First-principles data

According to r2SCAN meta-GGA, the 151Eu Mössbauer spectrum of CaEu2(BO3)2 (#12) has a Eu isomer shift relative to EuF3 of -13.7 mm/s, an e²qQ for Eu of 9.85 mm/s, a principal EFG component V_zz at the Eu site of 7.84 ×10²¹ V/m² and a Eu quadrupolar asymmetry parameter η_Q of 0.13.

At the r2SCAN meta-GGA level, the 193Ir Mössbauer spectrum of Cs3NaIrO4 (#15) shows a δ(Ir) relative to metallic Ir of 1.78 mm/s.